Calculated properties

| compound | symmetry | case | theory | remark | result |
|---|---|---|---|---|---|
| single silicon vacancy near the boundary between SiO2 and (001) Si0.75Ge0.25 epitaxially strained to Si | - | Si0.75Ge0.25 side, 2.2 Å from interface 1, Ge_1Si_3 site, EF at Si0.75Ge0.25 VBM, Si chemical potential from Si | DFT (r2SCAN) | one site in one model; not checked against measurements | formation energy (charge -2) 3.10 eV |
| Pd2Al3 | No. 164 | (10-10) surface, D513 structure, 18.2 Å slab, relaxed in the 1×1 cell, cut between atomic planes 1.22 Å apart, with Al outermost on one side and Pd and Al on the other, on the side cut with Pd and Al outermost, for the outermost Pd atom | DFT (r2SCAN) | - | outward displacement from the bulk site -0.17 Å; lateral displacement from the bulk site 0.00 Å; Bader charge -1.92 e; shortest Pd-Al distance 2.43 Å |